First-principles data

## 2H-AlN, H-B pair (H(i)–B(Al)), total magnetization (μB): 1 for q = 0, 0 for q = -1, metastable minimum for q = 0
hybrid DFT (HSE06) results
remark: one charge is never the lowest (negative U)
configuration-coordinate difference ΔQ between the q = 0 and q = -1 equilibrium geometries: 1.21 amu^½ Å
largest shift in atomic position between the relaxed 0 and -1 charge states: 0.13 angstrom

## diamond cubic Si, C-N pair (C(i)–N(Si)), total magnetization (μB): 1 for q = 0, 0 for q = -1
hybrid DFT (HSE06) results
configuration-coordinate difference ΔQ between the q = 0 and q = -1 equilibrium geometries: 1.27 amu^½ Å
largest shift in atomic position between the relaxed 0 and -1 charge states: 0.18 angstrom

## monoclinic HfO2 (P21/c, no. 14), Sn-C pair (Sn(Hf)–C(O)), O site in a shell of 3 Hf, mean radius 2.08 Å, charge states +1 and 0 with net moments of 1 μB and 2 μB respectively
DD-r²SCAN results
remark: one charge is never the lowest (negative U); the spin is unsure
configuration-coordinate difference ΔQ between the q = +1 and q = 0 equilibrium geometries: 6.32 amu^½ Å
largest shift in atomic position between the relaxed +1 and 0 charge states: 0.88 angstrom

## C (Fd-3m), Zn on C's site, net spin 3 μB at charge +1 and 2 μB at charge 0
DD-r²SCAN results
remark: the spin is unsure
configuration-coordinate difference ΔQ between the q = +1 and q = 0 equilibrium geometries: 0.60 amu^½ Å
largest shift in atomic position between the relaxed +1 and 0 charge states: 0.05 angstrom

## monoclinic Ga2O3, Se substituting for O (Se(O)), 3-fold Ga-coordinated O site, mean distance 1.91 Å, total magnetic moment 0 μB for q = +4 and 1 μB for q = +3, metastable configuration for q = +4
HISS results
remark: it has rearranged away from the named sites; one charge is never the lowest (negative U)
configuration-coordinate difference ΔQ between the q = +4 and q = +3 equilibrium geometries: 5.71 amu^½ Å
largest shift in atomic position between the relaxed +4 and +3 charge states: 0.49 angstrom

## bixbyite In2O3, H-Zn pair (H(i)–Zn(In)), 6-fold O-coordinated In site, mean distance 2.19 Å, total magnetic moment 1 μB for q = +1 and 0 μB for q = 0, metastable configuration for q = 0
hybrid DFT (HSE06) results
configuration-coordinate difference ΔQ between the q = +1 and q = 0 equilibrium geometries: 3.14 amu^½ Å
largest shift in atomic position between the relaxed +1 and 0 charge states: 0.26 angstrom

## rutile GeO2 (P42/mnm), N on O's site, net spin 1 μB at charge +2 and 0 μB at charge +1, in a metastable form at charge +2
HISS results
remark: one charge is never the lowest (negative U)
configuration-coordinate difference ΔQ between the q = +2 and q = +1 equilibrium geometries: 3.35 amu^½ Å
largest shift in atomic position between the relaxed +2 and +1 charge states: 0.41 angstrom

## sinoite (Si2N2O), P substituting for Si (P(Si)), total magnetization (μB): 1 for q = 0, 0 for q = -1
HISS results
remark: one charge is never the lowest (negative U); it has rearranged away from the named sites
configuration-coordinate difference ΔQ between the q = 0 and q = -1 equilibrium geometries: 6.86 amu^½ Å
largest shift in atomic position between the relaxed 0 and -1 charge states: 1.02 angstrom

## zinc-blende CdTe (F-43m, no. 216), Cd vacancy (V(Cd)), total magnetization (μB): 1 for q = -1, 0 for q = -2
DD-r²SCAN results
remark: one charge is never the lowest (negative U)
configuration-coordinate difference ΔQ between the q = -1 and q = -2 equilibrium geometries: 6.35 amu^½ Å
largest shift in atomic position between the relaxed -1 and -2 charge states: 0.32 angstrom

## MgO (Fm-3m, no. 225), B substituting for Mg (B(Mg)), total magnetization (μB): 1 for q = 0, 0 for q = -1
hybrid DFT (HSE06) results
configuration-coordinate difference ΔQ between the q = 0 and q = -1 equilibrium geometries: 4.11 amu^½ Å
largest shift in atomic position between the relaxed 0 and -1 charge states: 0.63 angstrom

## 4H-SiC, H-Ge pair (H(i)–Ge(Si)), at the k site of Si, total magnetic moment 1 μ_B for q = 0 and 0 μ_B for q = -1
DD-r²SCAN results
remark: one charge is never the lowest (negative U); the pair isn't bound at some charges
configuration-coordinate difference ΔQ between the q = 0 and q = -1 equilibrium geometries: 1.12 amu^½ Å
largest shift in atomic position between the relaxed 0 and -1 charge states: 0.15 angstrom

## alpha-GaN, vacancy-Cd pair (V(Ga)–Cd(Ga)), total magnetization (μB): 2 for q = 0, 3 for q = -1, metastable minimum for q = 0
DFT (r2SCAN) results
remark: the same atoms are lower as another defect; may be a broken-symmetry spin state; the spin is unsure
configuration-coordinate difference ΔQ between the q = 0 and q = -1 equilibrium geometries: 1.26 amu^½ Å
largest shift in atomic position between the relaxed 0 and -1 charge states: 0.10 angstrom

## β-Si3N4, vacancy-Al pair (V(N)–Al(Si)), N site in a shell of 3 Si, mean radius 1.74 Å, charge states -1 and -2 with net moments of 1 μB and 0 μB respectively
hybrid DFT (HSE06) results
remark: the pair isn't bound at some charges
configuration-coordinate difference ΔQ between the q = -1 and q = -2 equilibrium geometries: 1.48 amu^½ Å
largest shift in atomic position between the relaxed -1 and -2 charge states: 0.18 angstrom

## 2H-WSe2 (P63/mmc), Re on W's site, net spin 1 μB at charge 0 and 0 μB at charge -1
DFT (r2SCAN) results
remark: one charge would lose its carrier to a band
configuration-coordinate difference ΔQ between the q = 0 and q = -1 equilibrium geometries: 2.50 amu^½ Å
largest shift in atomic position between the relaxed 0 and -1 charge states: 0.12 angstrom

## rutile SnO2 (P42/mnm), Pd on Sn's site, net spin 1 μB at charge +1 and 0 μB at charge 0
DD-r²SCAN results
configuration-coordinate difference ΔQ between the q = +1 and q = 0 equilibrium geometries: 2.71 amu^½ Å
largest shift in atomic position between the relaxed +1 and 0 charge states: 0.14 angstrom

## extra O atom at an interstitial site near the amorphous ZrO2/amorphous Al2O3 interface, host a-Al2O3, depth from interface 2: 5.1 Å, bonded neighbors: 2 O at q = +2, 3 Al at q = -2
hybrid DFT (HSE06) results
remark: one site in one model; a metastable level; the defect moves or rebonds away from this site; this method missed its lab check; includes rebonding
configuration-coordinate difference ΔQ between the 0 and -1 charge states: 6.1 amu^½ Å

## rhombohedral LaAlO3 (R-3c, no. 167), Ni substituting for Al (Ni(Al)), total magnetization (μB): 0 for q = +1, 1 for q = 0
DD-r²SCAN results
configuration-coordinate difference ΔQ between the q = +1 and q = 0 equilibrium geometries: 1.99 amu^½ Å
largest shift in atomic position between the relaxed +1 and 0 charge states: 0.16 angstrom

## HfZrO4 (Pc, no. 7), Sb substituting for Hf (Sb(Hf)), total magnetization (μB): 1 for q = 0, 0 for q = -1
HISS results
remark: one charge is never the lowest (negative U)
configuration-coordinate difference ΔQ between the q = 0 and q = -1 equilibrium geometries: 2.33 amu^½ Å
largest shift in atomic position between the relaxed 0 and -1 charge states: 0.19 angstrom

## cubic Y2O3 (Ia-3), vacancy of Y, on the Y site with 6 O neighbours at a mean 2.28 Å, net spin 2 μB at charge +1 and 1 μB at charge 0
HISS results
configuration-coordinate difference ΔQ between the q = +1 and q = 0 equilibrium geometries: 2.78 amu^½ Å
largest shift in atomic position between the relaxed +1 and 0 charge states: 0.18 angstrom

## monoclinic ZrO2 (P21/c, no. 14), Se substituting for O (Se(O)), 4-fold Zr-coordinated O site, mean distance 2.21 Å, total magnetic moment 0 μB for q = +6 and 1 μB for q = +5, metastable configuration for q = +6
DD-r²SCAN results
remark: it has rearranged away from the named sites; one charge is never the lowest (negative U); an unsure charge correction
configuration-coordinate difference ΔQ between the q = +6 and q = +5 equilibrium geometries: 8.73 amu^½ Å
largest shift in atomic position between the relaxed +6 and +5 charge states: 0.71 angstrom

## wurtzite ZnO, Cr substituting for Zn (Cr(Zn)), total magnetization (μB): 2 for q = +2, 3 for q = +1
HISS results
configuration-coordinate difference ΔQ between the q = +2 and q = +1 equilibrium geometries: 2.18 amu^½ Å
largest shift in atomic position between the relaxed +2 and +1 charge states: 0.19 angstrom

## zinc-blende ZnS (F-43m, no. 216), Ni substituting for Zn (Ni(Zn)), total magnetization (μB): 2 for q = 0, 1 for q = -1
HISS results
configuration-coordinate difference ΔQ between the q = 0 and q = -1 equilibrium geometries: 1.75 amu^½ Å
largest shift in atomic position between the relaxed 0 and -1 charge states: 0.08 angstrom

## S at the O site near the interface of a-HfO2 on ML WS2, a-HfO2 side, 3.0 Å from interface 1, site with 3 Hf nearest neighbors
HSE06+D3(BJ) results
remark: one site in one model; one charge is only metastable; includes a wider rearrangement of the stack; not converged with the cell's size; this method missed its lab check; includes rebonding
configuration-coordinate difference ΔQ between the +2 and +1 charge states: 29.1 amu^½ Å

## zinc-blende BN, antisite N on the B sublattice (N(B)), total magnetization (μB): 1 for q = -1, 0 for q = -2, metastable minimum for q = -1
HISS results
configuration-coordinate difference ΔQ between the q = -1 and q = -2 equilibrium geometries: 0.94 amu^½ Å
largest shift in atomic position between the relaxed -1 and -2 charge states: 0.15 angstrom